Simulation summary

compound & case & theory & remark & result \\
\hline
gas-phase abstraction Pt(CH3)2(cod) + Cl → Pt(CH2)(CH3)(cod) + HCl & cod: 1,5-cyclooctadiene & PBE0-D3(BJ)//ωB97X-D3(BJ) & the same calculation in ωB97M-V missed its lab check on transition metals' reaction enthalpies & reaction enthalpy at 298 K -32.5 kJ/mol \\
gas-phase protolysis Ir(acac)(cod) + N2H4 → Ir(NH2NH)(cod) + Hacac & Hacac: acetylacetone (enol), acac: acetylacetonate, cod: 1,5-cyclooctadiene & ωB97M-V//ωB97X-D3(BJ) & this method missed its lab check on transition metals' reaction enthalpies & reaction enthalpy at 298 K 108.9 kJ/mol; Gibbs energy of reaction at 100 °C and 1 bar 98.9 kJ/mol; Gibbs energy of reaction at 200 °C and 1 bar 95.7 kJ/mol; Gibbs energy of reaction at 300 °C and 1 bar 92.4 kJ/mol; Gibbs energy of reaction at 400 °C and 1 bar 89.0 kJ/mol \\
gas-phase reaction ZnH(NHtBu) → ZnH(NH2) + Me2C=CH2 & - & CCSD(T)//PBE0-D3(BJ) & not checked against measurements & reaction enthalpy at 298 K 68.8 kJ/mol \\
gas-phase silyl group transfer between RuOF4 and Si2H6 producing RuO(SiH3)F3 and SiH3F & - & r2SCAN-D4//ωB97X-D3(BJ) & not checked against measurements; a species has a lower, rearranged form & reaction enthalpy at 298 K -196.6 kJ/mol \\
the gas-phase reaction Al(C2H5)Cl2 → Al(C2H5)Cl + Cl & - & RPBE//PBE0-D3(BJ) & not checked against measurements & reaction enthalpy at 298 K 454.6 kJ/mol \\
gas-phase reaction BiH2(NEtMe) → BiH + HNEtMe & - & PBE0-D3(BJ) & not checked against measurements; spin-orbit coupling is treated only roughly & reaction enthalpy at 298 K -19.5 kJ/mol; reaction entropy at 298 K and 1 bar 141 J/(mol K) \\
the gas-phase reaction W((CH3)3CN)2(N(CH3)2)2 → W((CH3)3CN)2(CH3NCH2) + HN(CH3)2 & - & rev-vdW-DF2//PBE0-D3(BJ) & not checked against measurements; a species has a lower, rearranged form & reaction enthalpy at 298 K 254.8 kJ/mol \\
the gas-phase protolysis AlH(CH3)2 + H2O2 → Al(CH3)2(OOH) + H2 & - & ωB97M-V//ωB97X-D3(BJ) & - & reaction enthalpy at 298 K -143.3 kJ/mol; Gibbs energy of reaction at 100 °C and 1 bar -125.2 kJ/mol; Gibbs energy of reaction at 200 °C and 1 bar -120.9 kJ/mol; Gibbs energy of reaction at 300 °C and 1 bar -116.9 kJ/mol; Gibbs energy of reaction at 400 °C and 1 bar -113.2 kJ/mol \\
gas-phase reaction Mo(cyclo[CH2CHCHCHCHCHCH])(CO)2 + Si(NH2)4 → MoH(cyclo[CH2CHCHCHCHCHCH])(NHSi(NH2)3)(CO)2 & second reactant: a molecular model of an amino group; surface modeled: silicon nitride & r2SCAN-D4//ωB97X-D3(BJ) & not checked against measurements & reaction enthalpy at 298 K -30.1 kJ/mol \\
vapor-phase ligand metathesis of ZrF4 with AlI3 giving ZrF3I and AlFI2 & - & CCSD(T)//ωB97X-D3(BJ) & not checked against measurements & reaction enthalpy at 298 K 1.9 kJ/mol \\
gas-phase reaction TiCp2Me2 + H2 → TiCpHMe2 + CpH & - & CCSD(T)//PBE0-D3(BJ) & not checked against measurements & reaction enthalpy at 298 K 182.9 kJ/mol \\
the gas-phase reaction SiH3(NEtMe) → SiH4 + MeN=CHMe & - & ωB97M(2)//PBE0-D3(BJ) & not checked against measurements & reaction enthalpy at 298 K 115.0 kJ/mol \\
gas-phase reaction W(O)Et4 → W(O)HEt3 + C2H4 & - & ωB97M(2)//PBE0-D3(BJ) & not checked against measurements & reaction enthalpy at 298 K 83.2 kJ/mol \\
the gas-phase reaction AlH(N(CH3)2)2 → AlH(N(CH3)2) + N(CH3)2 & - & optB88-vdW//PBE0-D3(BJ) & not checked against measurements & reaction enthalpy at 298 K 358.5 kJ/mol \\
vapor-phase ligand metathesis of TiF4 with Zn(C2H5)2 giving Ti(C2H5)F3 and Zn(C2H5)F & - & ωB97M-V//ωB97X-D3(BJ) & not checked against measurements & reaction enthalpy at 298 K 61.0 kJ/mol; Gibbs energy of reaction at 100 °C and 1 bar 53.5 kJ/mol; Gibbs energy of reaction at 200 °C and 1 bar 51.3 kJ/mol; Gibbs energy of reaction at 300 °C and 1 bar 49.1 kJ/mol; Gibbs energy of reaction at 400 °C and 1 bar 46.9 kJ/mol \\
gas-phase reaction SiMe(NMe2)3 → SiHMe(NMe2)2 + MeN=CH2 & - & ωB97M(2)//PBE0-D3(BJ) & not checked against measurements & reaction enthalpy at 298 K 162.7 kJ/mol \\
the gas-phase reaction TaEtCl4 → TaHCl4 + C2H4 & - & CCSD(T)//PBE0-D3(BJ) & not checked against measurements & reaction enthalpy at 298 K 120.6 kJ/mol \\
gas-phase reaction Al(C2H5)Br2 → Al(CH2)Br2 + CH3 & - & r2SCAN-D4//PBE0-D3(BJ) & not checked against measurements & reaction enthalpy at 298 K 316.2 kJ/mol \\
vapor-phase SiCl2 insertion into a bond of AlCl3 producing Al(SiCl3)Cl2 & - & CCSD(T)//ωB97X-D3(BJ) & - & reaction enthalpy at 298 K -83.6 kJ/mol \\
the gas-phase reaction NiCl2 + NH3 → NiCl(NH2) + HCl & - & ωB97M(2)//PBE0-D3(BJ) & not checked against measurements & reaction enthalpy at 298 K 75.7 kJ/mol \\
gas-phase oxidative addition IrCp(CO) + SiH2Cl2 → IrH(SiHCl2)Cp(CO) & - & r2SCAN-D4//ωB97X-D3(BJ) & the same calculation in ωB97M-V missed its lab check on transition metals' reaction enthalpies; strong spin-orbit coupling is left out & reaction enthalpy at 298 K -315.7 kJ/mol \\
the gas-phase reaction La(OiPr)3 → La(OH)(OiPr)2 + propene & - & CCSD(T)//PBE0-D3(BJ) & not checked against measurements & reaction enthalpy at 298 K 63.1 kJ/mol \\
gas-phase reaction Nb(NMe2)5 + H2O → Nb(NMe2)4(OH) + HNMe2 & - & CCSD(T)//PBE0-D3(BJ) & not checked against measurements & reaction enthalpy at 298 K -37.3 kJ/mol \\
gas-phase oxidative addition Ir(EtCp)(CO) + H2 → IrH2(EtCp)(CO) & - & r2SCAN-D4//ωB97X-D3(BJ) & the same calculation in ωB97M-V missed its lab check on transition metals' reaction enthalpies; strong spin-orbit coupling is left out & reaction enthalpy at 298 K -238.2 kJ/mol \\